Computed values

gas-phase dissociative ionization e⁻ + ZrEtCl2 → ZrCl2⁺ + C2H5 + 2 e⁻
functional: CCSD(T)//ωB97X-D3(BJ)
remark: not checked against measurements
thermochemical onset at 0 K: 10.29 eV

Co_2 cluster supported on a MoSe2 monolayer, lowest form found, unreacted with the surface
functional: r2SCAN+rVV10
remark: this method missed its lab check; an atom lies within the surface; rests on an intact structure that is metastable against reacting with the surface; the flat form isn't level
island binding energy per atom with respect to well-separated adatoms (> 0 if bound): 0.33 eV
energy required to detach a single atom from the cluster onto the bare surface as an isolated adatom: 0.66 eV
E_b = (E_slab + n E_atom − E_cluster/slab)/n: 2.32 eV

gas-phase dissociative electron attachment e⁻ + PH2(tBu) → PH(tBu)⁻ + H
functional: PBE0-D3(BJ)//ωB97X-D3(BJ)
remark: not checked against measurements
thermochemical onset at 0 K: 2.35 eV

H(ads) on Ru(0001) with an existing CN coverage of 2.5 nm⁻², 1.59 nm² cell
functional: rev-vdW-DF2
remark: this method missed its lab check on clean surfaces; the clean surface's cell may differ in width
change in E_ads with respect to the pristine surface (positive = less strongly bound): 0.04 eV

rutile magnesium difluoride (space group P42/mnm), Cu interstitial (Cu_i)
functional: G0W0@r2SCAN + r2SCAN relaxation energies
remark: a lower state may be missing; less sure for a partly filled d or f shell; an unsure finite-size correction; the host's gap may be too narrow; not converged with the cell's size; not checked against measurements
(+2/+1) thermodynamic transition level above the valence band edge: 6.14 eV

a-Al2O3 with a surface OH coverage of 7.2 per nm², reaction O-H* + MoO2Cl2 → O-MoO2Cl* + HCl at a full inhibitor layer of bis(dimethylamino)dimethylsilane (bound by SiMe2(NMe2)2 + H* → SiC4H12N* + C2H7N; 1.8 per nm²), less one molecule per cell,, 1.11 nm² cell, gas at 10 Pa
functional: transition-state theory on r2SCAN+rVV10
remark: not checked against measurements; one patch of a glass that a learned potential made; the slab has a lower form; with estimated vibrations
Arrhenius parameter E_a for the rate constant from the adsorbed state at 400 °C: 0.70 eV
log₁₀ of the Arrhenius prefactor for the surface reaction starting from the adsorbed state, in s⁻¹, at 400 °C: 13.2
base-10 logarithm of the unimolecular rate constant from the adsorbed state in s⁻¹ at 400 °C: 8.0
decadic logarithm of the reverse reaction rate constant, k in s⁻¹, at 400 °C: 8.9
E_a for desorption of the gaseous product (Arrhenius, 400 °C): 0.45 eV
log10(ν_des / s⁻¹) of the gaseous product at 400 °C: 15.5

amorphous SiO2 with 4.1 OH per nm², C atom (in a molecule with no bond to the surface; bonded to H and 2 N) of intact adsorbed imidazole, coverage 0.69 per nm²
functional: HSE06 ΔSCF on r2SCAN+rVV10 geometries
remark: not checked against measurements; one small patch, and a learned potential made the glass; the surface is metastable, as it has a lower form
core-level C 1s binding-energy shift (relative to C bonded to H and 2 N in gaseous imidazole): -0.09 eV

vacancy of W beside O on Se's site in free-standing monolayer 2H-WSe2
functional: HSE06
remark: not checked against measurements
binding energy (positive if bound) for neutral pair from neutral constituents: 0.52 eV

germanium (Ge), substitutional Te (TeGe), charge +2
functional: PBEsol
remark: from a small supercell, whose images affect the defect strongly
interatomic separation r(Te-Ge) for the 4 Ge atoms closest to Te: 2.72 Å

unsupported 8-cation-layer Hf0.5Zr0.5O2 (112) slab cleaved from the tetragonal P42/nmc phase, indexed on a 3.6 × 3.6 × 5.2 Å cell, Hf and Zr in alternate planes, with 1 HF taken up on each face per 37 Å² cell
functional: HSE06 on r2SCAN+rVV10 geometries
remark: not checked against measurements
ΔE_bulk of the parent phase relative to the m-phase (P21/c): 124.8 meV per cation

amorphous Ga-Zn-O with Ga:Zn = 1:5, O atom (neighbours Zn at 1.83 Å (which has 4 O), Zn at 1.90 Å (4 O), Zn at 1.90 Å (4 O); 3.15 Å from the defect) at an O vacancy (charge 0; the missing O was bonded to 4 Zn; nearest metals Zn at 1.4 Å, Zn at 1.9 Å, Zn at 1.9 Å, Ga at 3.3 Å and Zn at 3.5 Å)
functional: HSE06 on r2SCAN geometries
remark: such values missed their lab check; a learned potential made the glass
¹⁷O quadrupolar coupling constant C_Q: 4.74 MHz
quadrupolar asymmetry: 0.43

adsorbed ClF3 on a hydroxylated wurtzite ZnO(10-10) slab with 3.0 terminal OH, 3.0 bridging OH and 3.0 H2O per square nanometre, coverage 0.75 per nm², intact
functional: HSE06-D3//r2SCAN+rVV10
remark: not checked against measurements; partly dissociated, with a bond stretched by over 18%; at best metastable, as a reacted form is lower in r2SCAN+rVV10; a bond of the surface opens
E_ads (negative for stable adsorption): -0.84 eV

monoclinic (P21/c) ZrO2 with Ga on 6.25% of the cation sites and compensating vacancies on 1.56% of the O sites, clamped to the polar phase's (111) plane at +3% biaxial strain, in its own lowest orientation, one quasi-random Zr30Ga2O63 cell
functional: r2SCAN
remark: not checked against measurements
minimum pseudocubic lattice parameter: 5.011 Å
intermediate pseudocubic lattice constant: 5.188 Å
longest pseudocubic lattice constant: 5.335 Å

monoclinic (P21/c) ZrO2 where Y occupies 6.25% of the cation sites and F occupies 3.12% of the anion sites, stress-free, one quasi-random Zr30Y2O62F2 cell
functional: r2SCAN+rVV10
monoclinic angle β: 99.1 degrees
volume per cation site: 35.49 Å³

the reaction Co(CH2CHCH2)(CO)3* → Co(CH2CHCH2)(CO)2* + CO* on Co/Si-terminated CoSi(100) precovered with 3.8 CO per nm², 1.56 nm² cell
functional: optB88-vdW//rev-vdW-DF2
remark: the same calculation in rev-vdW-DF2 missed its lab check on clean surfaces' barriers; the barrier may be too high, as the path starts above the reactants' lowest state; an earlier saddle may be higher; the clean surface's value is doubtful; the clean surface's cell may differ in width
transition-state destabilization relative to the clean surface, both energies referenced to the gas (positive = less stable): -0.04 eV

CF3 adsorbed on bare Ir(111), coverage 0.98 per nm², intact
functional: rev-vdW-DF2
remark: the same calculation in r2SCAN+rVV10 missed its lab check
E_ads (negative for stable adsorption): -2.34 eV